DFT results

[r2SCAN] HfMg2Sc5 (I4/mmm): absorption of a small sphere in water (400 to 700 nm) = 20 μm²/μm³, absorption of a small sphere in water (700 to 1350 nm) = 6.5 μm²/μm³